Calculations on a surface Hf atom (bonded to 7 O; 1.3 Å below the adsorbate-free surface's top heavy atom) beside reacted XeF2 (split into Xe (with no bond to the surface) and 2 × F (on Hf)) on monoclinic HfO$_{2}$(001) hydroxylated to 7.6 bridged OH groups/nm² (adsorbate coverage of 0.95 per nm²) with HSE06 ΔSCF on r2SCAN+rVV10 geometries (remark: its lab check passed, but had no case like this; other products may be lower; less sure for a transition metal in a compound) yield a hafnium 4f7/2 core-electron binding energy shift (ΔCEBE) from the same level in the substrate of 0.41 eV.